DFT results

## zinc silicon nitride [P3m1]
DFT-PBE results
lattice constant a: 3.076 Å
lattice constant c: 5.266 Å
density: 4.675 g/cm³
mean distance to the nearest neighbour: 1.795 Å
shortest distance from Si to its first shell of neighbours: 1.664 Å
longest distance from Si to its first shell of neighbours: 1.664 Å

## Cu2CoSiS4 [I-42m], +1.6% biaxial strain in the (001) plane
HSEsol results
calculated band gap: 1.89 eV